Task: estimate the r2SCAN with HSE06 band edges result for a Ru$_{i}$ center in tetragonal ordered In$_{0.5}$Al$_{0.5}$P (space group P$\bar{4}$m2, #115) (remark: a lower state may be missing).
Answer: ZPL energy for electron capture by the +1 charge state 1.16 eV, Franck–Condon shift for electron capture at charge +1 0.27 eV, average vibrational quantum for electron capture by a centre of charge +1 29 meV, lower bound on the HR factor for electron capture at charge +1 9.3, classical barrier for nonradiative electron capture in the +1 charge state 0.75 eV and 300 K emission peak width (FWHM) for capture of a CBM electron by the +1 charge state 0.29 eV

Task: estimate the HSE06 hybrid DFT result for the N$_{O}$–V$_{Al}$ center in θ-aluminum(III) oxide (space group C2/m, #12) (charge +3, spin 1/2, on the Al site with 4 O at a mean 1.77 Å and the O site with 3 Al at a mean 1.83 Å, about Cs symmetry, nucleus: O with 3 Al at 1.78 to 1.86 Å, 3.75 Å from the atom with the most spin).
Answer: smallest-magnitude principal value of the ¹⁷O hyperfine tensor -4.50 MHz, intermediate-magnitude principal value of the ¹⁷O hyperfine tensor -4.51 MHz, oxygen-17 hyperfine interaction tensor eigenvalue farthest from zero -9.41 MHz and core-polarization contribution to the ¹⁷O isotropic hyperfine coupling constant 1.14 MHz

Task: estimate the HSE06 on r2SCAN geometries result for a Zn atom (bonded to 4 O and 1 H; to 4 O without the defect; 1.84 Å from the defect) at interstitial H (charge -1; as H on metal; nearest metals Ga at 1.6 Å, Zn at 1.8 Å, In at 2.5 Å, Zn at 2.7 Å and Ga at 3.1 Å) in amorphous In-Ga-Zn oxide (In:Ga:Zn = 4:1:1) (remark: such values missed their lab check; a learned potential made the glass; usually not the lowest form at this charge; includes a lasting rearrangement of the glass).
Answer: ⁶⁷Zn quadrupole coupling constant (C_Q) -18.5 MHz

Q: What does r2SCAN on HSE06 geometries give for Ag on Mg's site in MgO (space group Fm-3m) (charge 0, spin 1/2, about D4h symmetry, nucleus: Mg with 6 O at 1.99 to 2.12 Å, 4.25 Å from the atom with the most spin, mean of 4 alike) (remark: the isotropic part lacks core polarization)?
A: The isotropic hyperfine constant a(²⁵Mg) is -0.79 MHz and the anisotropic ²⁵Mg hyperfine coupling constant b (A∥ = a + 2b) is -0.20 MHz.

Task: estimate the r2SCAN meta-GGA result for MgZnO$_{2}$ in space group Pmc2₁ with 1.56% F substitution on the O sublattice, 6.6×10²⁰ cm⁻³ (ordered alloy, periodic array of neutral dopants, site beside 2 Mg and 2 Zn, at the undoped r2SCAN lattice, site symmetry m, no spin-orbit coupling) (remark: the same calculation in HSE06 missed its lab check; another form is close in energy, and other methods may prefer it).
Answer: theoretical carrier-induced bandgap shift at matched electron density (undoped host, uniform neutralising background) -0.014 eV, absorption-edge upshift ΔE (undoped host + jellium, same electron concentration n) 0.747 eV, optical mass m$_{opt}$ with the donors replaced by host atoms and jellium at the same free-electron count 0.438 m_e and unscreened plasma energy E$_{p}$ of the undoped host with an equal conduction-electron density on a uniform positive background 1.44 eV

Task: estimate the DFT (PBEsol) result for a single F adatom on Ir(110).
Answer: shortest adatom–Ir bond length at the global-minimum site 1.92 Å, height above the topmost atom of the clean surface at the most stable adsorption site 1.91 Å, Bader charge at the lowest-energy site -0.56 e and adatom spin moment magnitude (Hirshfeld) at the preferred adsorption site 0.00 μ_B

Task: estimate the HSE06 hybrid DFT result for the Pt$_{Si}$–Li$_{i}$ center in elemental silicon (Si) (in its lowest form at each charge) (remark: the spin is unsure).
Answer: relaxation volume in charge state -1 with the Fermi level at the valence band maximum 4.6 Å^3, relaxation volume (charge state -1, electron reservoir at the CBM) 7.5 Å^3, minimum dE_f/dε over defect orientations for biaxial tensile strain in the (001) plane, q = -1, E$_{F}$ at the VBM -73 meV/%, (dE_f/dε_∥)_max over orientations, (001) biaxial strain, tension positive, q = -1, E$_{F}$ = E$_{VBM}$ -17 meV/%, rate of change of the formation energy with uniaxial-stress tensile strain along [110], q = -1, Fermi energy at the valence band edge, lowest value over orientations -77 meV/% and formation energy change per unit tensile strain under [110] uniaxial stress, highest value over orientations, q = -1, E$_{F}$ at the valence band maximum 9 meV/%

Q: What does r2SCAN meta-GGA give for the S$_{P}$–H$_{i}$ center in indium monophosphide (InP) (charge 0, C3v symmetry, local vibrational mode: the 2nd highest of 4 found about its light atoms, a bend or wag of H across its bond to In, 2-fold degenerate) (remark: the structure may be metastable in r2SCAN)?
A: The proportion of the vibrational mode's kinetic energy localised on the hydrogen of the defect is 0.97.

Q: What does r2SCAN meta-GGA give for the recoil ejection of Cl from the surface of α-quartz SiO$_{2}$(0001), initially bare and closed by siloxane bridges, with 0.7 HCl per nm² added (kick along the outward normal to the Cl atom, which has 1 Cl-Si bond to the surface and is outermost, 1.44 nm² cell at 0 K)?
A: The Cl–Si internuclear separation for the bond holding it to the surface before the recoil is applied is 2.01 Å, the initial Bader charge of the Cl recoil atom is -0.74 e and the average Bader charge on the bonded Si neighbours prior to recoil is 3.17 e.

Task: estimate the ωB97M-V/SMD//B3LYP-D4 with 12 explicit outer waters result for the aqueous equilibrium [TiCl(H2O)5]²⁺ ⇌ [TiCl(OH)(H2O)4]⁺ + H⁺ (remark: this method missed its lab check; the method's mean absolute error on like measurements is 1.6 log units).
Answer: acid ionization constant (pK_a) at 25 °C 0.2 and ΔG°_rxn(25 °C) 0.9 kJ mol⁻¹

Task: estimate the rev-vdW-DF2 result for solid Ti(C8H14NO2)2(NEt2)2 (C8H14NO2 has SMILES COCCN=C(C)C=C(C)[O-]) (molecular crystal, space group P21/c, 4 formula units per primitive cell, hypothetical packing copied from the Zr analogue).
Answer: d$_{avg}$(Ti–O) 1.963 Å, d$_{avg}$(Ti–N) 2.126 Å, closest intermolecular H···H contact 2.20 Å, min. intermol. C-H dist. 2.80 Å and closest intermolecular C···C contact 3.53 Å

Q: What does TASK on r2SCAN geometries give for 3C-SiC (F-43m) with Zn on 1.56% of the Si sites (7.6×10²⁰ cm⁻³) (periodic array of neutral dopants, at the undoped r2SCAN lattice, no spin-orbit coupling) (remark: not checked against measurements; one dopant per cell can't show mixed charge states)?
A: The number of free carriers per dopant atom in the host bands is 0.00.

Q: What does optB88-vdW//rev-vdW-DF2 give for the reaction Ni(tmeda)Cl2(g) + 2 [Al(CH3)2Cl]2(g) → NiAl(s) + 3 Al(CH3)Cl2(g) + tmeda(g) + 5 CH3(g) (tmeda: tetramethylethylenediamine) (remark: this method missed its lab check, putting depositions too far uphill)?
A: The ΔE$_{el}$ for the reaction is 9.18 eV, the reaction Gibbs energy at 200 °C with all gaseous species at partial pressures of 1 bar is 3.98 eV, the reaction Gibbs energy at 300 °C with all gaseous species at partial pressures of 1 bar is 3.04 eV and the reaction Gibbs energy at 400 °C with all gaseous species at partial pressures of 1 bar is 2.11 eV.

Q: What does G0W0@ωB97X-D3(BJ)//ωB97X-D3(BJ) give for gaseous Ru(CO)4(py) (name: tetracarbonyl(pyridine)ruthenium) (remark: not checked against measurements)?
A: The ionization energy of occupied level 13, counted from the highest, degenerate levels grouped is 15.5 eV, the ionization energy of occupied level 14, counted from the highest, degenerate levels grouped is 15.7 eV, the ionization energy of occupied level 15, counted from the highest, degenerate levels grouped is 15.8 eV, the ionization energy of occupied level 16, counted from the highest, degenerate levels grouped is 17.1 eV, the ionization energy of occupied level 17, counted from the highest, degenerate levels grouped is 17.2 eV and the ionization energy of occupied level 18, counted from the highest, degenerate levels grouped is 18.2 eV.

Task: estimate the HSE06-D3(BJ)//r2SCAN+rVV10 result for the reaction Al-N-H* + SiH2Cl2 → Al-N-SiH2Cl* + HCl (next cycle's ligand exchange; following N-H* + AlMe3 → N-AlMe2* + CH4 and then N-AlMe2* + NH3 → N-AlMe(NH2)* + CH4 and then N-AlMe(NH2)* + NH3 → N-Al(NH2)2* + CH4; the grafted Al is bonded to one N and two NH2 of the surface) on (0001)-oriented beta-Si$_{3}$N$_{4}$ with surface concentrations of 6.0 NH$_{2}$/nm2 and 6.0 NH/nm2 (1.50 nm² cell) (remark: not checked against measurements).
Answer: E$_{ads}$ before reaction (negative = bound) -1.48 eV, E$_{rxn}$ (non-interacting reactants to non-interacting products) -0.19 eV, reaction energy from isolated reactants to adsorbed products (before desorption) -1.04 eV and desorption energy E$_{des}$ of the gaseous product 0.85 eV

Task: estimate the HSE06 on r2SCAN geometries result for an Zn atom dissolved interstitially in amorphous Na$_{2}$Si$_{2}$O$_{5}$ (charge +1, Fermi level at mid-gap, mean over cells' lowest sites) (remark: not checked against measurements; a learned potential made the glass).
Answer: E$_{sol}$ (ref. free Zn atom) -0.45 eV

Task: estimate the PBEsol ΔSCF on HSE06 geometries result for a Si atom (bonded to 4 C at 1.79 to 1.90 Å; bonded to the added C; 5.8 Å into the 4H-SiC from the interface at the Si face (0001) of 4H-SiC) at interstitial C (charge 0; spin moment 2 μB; 6.8 Å into the 4H-SiC from the interface at the Si face (0001) of 4H-SiC) in a stack of SiO$_{2}$ on the basal planes of 4H-SiC (remark: atoms' shifts narrowly missed their lab check; one small model of the interface; the frozen core made Si's shifts 12% too large in test molecules).
Answer: initial-state contribution to the Si 2p core-level shift relative to the mean line position inside defect-free 4H-SiC -0.19 eV and screening contribution to the Si 2p binding-energy shift, referenced to the average peak position inside the 4H-SiC without the defect -0.06 eV

Task: estimate the ωB97M-V/SMD//B3LYP-D4 result for the second transition state in the aqueous oxidation of the Si-Ge bond of SiH(GeH3)(OH)-GeH3 (a cluster model of SiGe) by H2O2 with HCl (3 further explicit waters, etchant at 1 mol/L, its parts already together, multistep oxidation; at this point: Ge-O forms, Si-Ge breaks, O-O breaks and H transfer).
Answer: WBI of the Si–Ge bond to the leaving group 0.68, intrinsic atomic orbital (IAO) charge on the Si center 0.90 e and q$_{IAO}$(leaving Ge) 0.15 e

Q: What does DFT-LDA give for an α-In2Se3-type monolayer of In2Se2Te (Se-In-Te-In-Se from the bottom) (relaxed from a polar start, fourfold metal below and sixfold above) (remark: not checked against measurements; rough, as the gap is nearly or fully closed; another form is lower than the polar one)?
A: The VBM relative to the vacuum level above is -5.710 eV and the conduction band edge with respect to the vacuum level above the slab is -5.710 eV.

Task: estimate the HISS result for nitrogen vacancy (V_N) close to the interface between amorphous Al$_{2}$O$_{3}$ and amorphous Si$_{3}$N$_{4}$ (0.3 Å into the amorphous Si3N4 from interface 1, total charge +1, reaction: among the atoms of the N vacancy + H2, a step that breaks Si-Si, Al-O, Al-O and H-H and forms Si-H, Si-H, Al-O and Al-H) (remark: one path at one site in one model; a more direct path may be much lower; not checked against measurements).
Answer: forward activation energy 0.74 eV and back-reaction barrier, E$_{b}$,rev 1.41 eV

Task: estimate the r2SCAN on r2SCAN+rVV10 geometries result for a W atom (bonded to 5 Cl, and to N of the surface) of intact adsorbed WCl5 on pristine TiN(100) (coverage 0.86 per nm²).
Answer: W Bader charge (ground state) 1.74 e, Bader charge on W in the core-hole state, including the charge of the hole 1.31 e, local spin magnetic moment on W in the ground state 1.08 μ_B, m$_{spin}$ at the W site (core hole present) 0.00 μ_B and gain in QTAIM electron population of the adsorbate due to the core hole (exaggerates the charge transfer) 1.24

Q: What does r2SCAN meta-GGA give for interstitial O near the HfO$_{2}$/Si(001) interface (0.5 Å into the amorphous HfO2 from interface 1, the upper (001) face of Si against HfO2, bonded to 1 Hf + 2 Si at charge 0, bonded to 1 Hf + 1 Si at charge -2) (remark: one site in one model; one charge is only metastable; its rebonding leaves an atom further out short of a bond; the defect moves or rebonds away from this site; not converged with the cell's size; the same calculation in HSE06 missed its lab check)?
A: The E$_{t}$ − E$_{v}$ (0/-1), Si is 3.45 eV.

Task: estimate the r2SCAN with HSE06 band edges result for a Mn$_{Al}$ center in zinc-blende aluminum monophosphide (with the pure elements as reservoirs) (remark: not checked against measurements).
Answer: formation energy (E$_{F}$ = E$_{g}$/2) 1.32 eV and most stable charge state with the Fermi level at midgap -1 e

Task: estimate the RPBE at r2SCAN's lattice result for O on N's site next to O on N's site in wurtzite AlN (space group P63mc) (charge 0, C1 symmetry, atom: the defect's O with the shorter distance to its nearest Al, with 3 Al as neighbours).
Answer: largest wavenumber from the one-atom partial Hessian (rest of the lattice frozen) 614 cm^-1

Q: What does binary-encounter-Bethe (BEB) theory on G0W0 levels//ωB97X-D3(BJ) give for gaseous Mg(OH)(hfac) (name: (hexafluoroacetylacetonato)(hydroxo)magnesium) (remark: not checked against measurements)?
A: The total electron impact ionisation cross-section at 12 eV is 0.346 Å², the total electron impact ionisation cross-section at 15 eV is 1.38 Å², the total electron impact ionisation cross-section at 20 eV is 4.45 Å², the total electron impact ionisation cross-section at 30 eV is 11.0 Å², the total electron impact ionisation cross-section at 50 eV is 18.1 Å² and the total electron impact ionisation cross-section at 70 eV is 20.8 Å².

Task: estimate the BEEF-vdW on rev-vdW-DF2 geometries result for an ordered monolayer of the phosphonic acid C12H11O3P (R-PO(OH)2 → RPO3H* + ½ H2, R = biphenyl-4-yl) on pristine (111) facet of Ni (remark: this kind of calculation missed its lab check).
Answer: optimal packing density among 3.21, 3.85 and 4.81 (lowest energy per molecule) 3.21 molecules/nm²

Q: What does harmonic transition-state theory on r2SCAN+rVV10//rev-vdW-DF2 give for the reaction CoCp2* → Co(cyclo[CCHCHCHCH])(Cp)* + H* on Co/Si-terminated CoSi(100) (remark: the same calculation in rev-vdW-DF2 missed its lab check on barriers; an adsorbate's ring lies on the surface, and has nearly left its metal; the slab's lower magnetic state isn't used)?
A: The log10 of the site-normalized backward rate constant in s⁻¹ at unit coverages, 300 °C is 0.6.

Q: What does HISS give for C on N's site with added H near the interface of Al2O3 on GaN(0001) (1.5 Å into the GaN from interface 1, the Ga face, (0001), of GaN against Al2O3) (remark: one site in one model; a metastable level in HSE06; includes a wider rearrangement of the stack; its depth differs with its charge; the same calculation in HSE06 missed its lab check)?
A: The Fermi level position above the GaN VBM where the stable charge state changes between +4 and +3 is 1.02 eV, the Fermi level position above the GaN VBM where the stable charge state changes between +3 and +2 is 1.40 eV and the Fermi level position above the GaN VBM where the stable charge state changes between +2 and +1 is 0.53 eV.

Task: estimate the rev-vdW-DF2 result for CH$_{3}$N(CH$_{2}$)CH$_{2}$ adsorbate on Al/Cu-terminated θ-phase CuAl$_{2}$(101) (remark: this method missed its lab check).
Answer: formation energy (gas-phase references: CH$_{4}$, NH$_{3}$, H$_{2}$) 2.90 eV

Task: estimate the LDA + Kubo-Greenwood on PBEsol geometries result for randomly placed Co atoms on Al sites in Al (space group Fm-3m) (2.9 per 100 lattice sites, begun with parallel moments, atoms at rest, averaged over directions, two spin channels in parallel) (remark: spin mixing could raise it).
Answer: residual electrical resistivity 9.0 μΩ-cm and ρ$_{res}$/c (c = defect concentration) 3.1 μΩ cm per % of sites

Q: What does ωB97X-D3(BJ) give for gaseous VEt4⁺ (triplet, rearranged, cation of: tetraethylvanadium)?
A: The minimum interatomic separation between V and C is 2.021 Å.

Task: estimate the r2SCAN + harmonic transition-state theory result for diffusion of interstitial S in orthorhombic molybdenum hemicarbide (Mo$_{2}$C) (space group Pbcn, #60) (at rest S takes a site of C and pushes that atom out, in the fastest direction, along [001], under 1 bar each of H2S and H2, as if the solution stayed dilute and no compound formed) (remark: not checked against measurements; the lowest interstitial has a host atom off its site, which may take a high barrier to reach; in the undisturbed crystal it would dissolve less, bind to vacancies more strongly and perhaps move faster; one saddle of the network is mostly a move of host atoms, with an assumed prefactor; reaching this path from the most stable site may cost more).
Answer: base-10 logarithm of the permeability in atoms per meter per second at 100 °C -39.2, base-10 logarithm of the permeability in atoms per meter per second at 400 °C -13.1 and base-10 logarithm of the permeability in atoms per meter per second at 800 °C -0.9